We ran HSE06 (partly with r2SCAN force constants) + T-matrix and Boltzmann transport on Si-site Cr in 4H-SiC (4H polytype, hexagonal (h) Si site, neutral, 2 unpaired electrons, 1e20 defects/cm³, averaged over directions) (remark: the same calculation in r2SCAN missed its lab check; leaves out scattering by the defect's spin or reorientation; from a small supercell, whose images affect the defect strongly) and found that its lattice thermal conductivity reduction at 300 K is 44 % and its additional thermal resistivity at 300 K is 1.7 m K/kW.